TM run on triclinic Hf₄TaSSe₉ (P1) finished: DOS within ~0.4 eV of E_F = 0.265 states/eV per atom
DFT-r2SCAN run on rutile TiO2 (P42/mnm), As substituting for Ti, 1 in 16 finished: a-axis lattice constant = 4.585 Å, lattice constant c = 2.953 Å, average nearest-neighbor distance at the 6-coordinate dopant site = 1.869 Å, relative change in volume per atom = -0.551 %
HSE06+D3(BJ) run on SbP3 (R3m) finished: DOS within ~0.4 eV of E_F = 0.142 states/eV per atom
r²SCAN+rVV10 run on TiAl3-type TaPd₃, Nb-on-Ta substitution (Nb_Ta), 1 out of 9 finished: energy of substitution = 0.18 eV
DFT-PBEsol run on spinel ZnGa2O4 (Fd-3m), Se substituting for O, 1 in 16 finished: energy of substitution = 4.53 eV
mBEEF run on InPd₄Sb₃, (010) slab, around 11 Å in thickness, indices relative to the ordered structure's axes (remark: doubtful: the cells may differ in a second way, such as a distortion that only some of them made, so their differences needn't come from the stated change) finished: work function = 4.97 eV
optB88-vdW run on WSi2C3 (Imm2), (100) surface, 4.6 Å film finished: DOS within ~0.2 eV of E_F = 0.200 states/eV per atom
optB86b-vdW run on Si₂Te, two-dimensional (2D) nanosheet finished: work function = 4.14 eV
DFT-PBEsol run on VWAl (P3m1), (11-20) surface, 6.5 Å film finished: work function = 4.72 eV
DFT-r2SCAN run on orthorhombic CuZn₃Ga (Cmcm), (010) face, film thickness 11.5 Å finished: work function = 4.15 eV
SG4 run on NiAg4Al5 (Pm) finished: DOS within ~0.4 eV of E_F = 0.278 states/eV per atom
SCAN+rVV10 run on monoclinic Hf₂TaSe₄Te₂ (C2/m), two-dimensional (2D) nanosheet, 1-layer (remark: doubtful: it includes the strain energy of another functional's geometry) finished: formation energy per atom = -0.94 eV/atom
DFT-r2SCAN run on tetragonal Sc₂PdCu₂ (P4/mbm) finished: a-axis lattice constant = 6.909 Å, lattice constant c = 3.462 Å
DFT-HSE06 run on IrCoCuAl, (110) slab, about 8 Å thick, with nickel in place of the outermost aluminum finished: DOS within ~0.2 eV of E_F = 0.304 states/eV per atom, near-E_F spin polarization = -14.56 %, largest local magnetic moment (spin contribution) = 2.213 μ_B
PET-MAD-S 1.6 (machine-learned potential) run on LaTl5Te4 (C2/m) finished: Hill-averaged shear modulus G_H = 6.86 GPa, polycrystalline Young's modulus (Hill) = 18.51 GPa, Poisson's ratio from the Hill-averaged bulk and shear moduli = 0.349, isotropic aggregate V_P = 2.027 km s⁻¹, transverse sound velocity v_t of the polycrystalline aggregate = 0.977 km s⁻¹, Debye characteristic temperature from elastic data = 96.74 K
TASK run on CdGaSbTe (R3m) finished: hole conductivity effective mass (directional harmonic mean) = 0.105 mₑ
PBEsol+DMFT run on cubic TiV₂Mo (F-43m), (110) face, film thickness 4.3 Å finished: theoretical E_g = 0.00 eV
DFT-PBEsol run on TaMoN (P4/nmm), La substituting for Ta, 12.5% La finished: DOS within ~0.4 eV of E_F = 0.297 states/eV per atom
SCAN+rVV10 run on Pt3Te2 (R32), (10-10) surface, 7.8 Å film (remark: doubtful: it includes the strain energy of another functional's geometry) finished: surface energy σ = 0.93 J/m2
DFT-r2SCAN run on orthorhombic HfGa₂ (Cmmm), (100) face, film thickness 7.9 Å finished: average nearest-neighbour interatomic distance = 2.754 Å, separation of the film's two opposite outermost atomic planes = 6.405 Å, min. internuclear distance = 2.706 Å
r²SCAN+SOC run on hexagonal Y₃PtPd₂Sn₃ (P-62m), (10-10) face, film thickness 12.9 Å (remark: doubtful: it includes the strain energy of another functional's geometry) finished: surface energy σ = 1.34 J/m2
DFT-HSE06 run on chalcopyrite AgAlTe₂, Ni-on-Ag substitution (Ni_Ag), 1 out of 8 finished: energy of substitution = -0.03 eV
DFT-r2SCAN run on trigonal GaAl₅As₂Sb₄ (P3m1), neutral As antisite on the Sb site (As_Sb) (site 4 of 4), calculated in a cell of 48 atoms finished: theoretical largest gap near E_F = 0.617 eV, theoretical energy gap between occupied and unoccupied states = 0.617 eV
PBEsol+DMFT run on Ti6IrGe2 (P-62m) finished: largest long-lived d-shell local moment in the paramagnetic state = 0.221 μ_B, max. instantaneous d moment = 1.663 μ_B